Simulation summary

Within HSE06 with spin–orbit coupling, In0.4375Al0.5625P/Zn0.75Mg0.25S0.25Se0.75 on Ge(110) (remark: this method failed a lab check: barrier for electrons) is found to have an electron barrier from In0.4375Al0.5625P into Zn0.75Mg0.25S0.25Se0.75 of -0.0295 eV.